rVV10 gives YSmO2Br2 (Imma) a longest Sm bond length in the first coordination shell of 2.322 Å.